HSE06-D3(BJ)//r2SCAN+rVV10 gives the etch step (*N)SiF3 + HF(g) + H2O(g) → *NH + H2O(g) + SiF4(g) (HF breaking the last Si-N back bond, with H2O as the proton's relay; once the site has reacted with 2 HF; the site also has a dative bond to *NH2) on a-Si$_3$N$_4$ surface at coverages of 4.3 nm⁻² for NH$_2$ and 4.3 nm⁻² for NH (at the Si that starts bonded to F at 1.61, F at 1.61, F at 1.63, N at 1.72 and N at 2.15 Å, whose 1.72 Å bond breaks, 1.16 nm² cell) (remark: not checked against measurements; one patch of a glass that a learned potential made; one site of one small amorphous model; the surface is metastable, as it has a lower form) a total adsorption energy of the two co-adsorbed reactants (negative for exothermic adsorption) of -1.28 eV.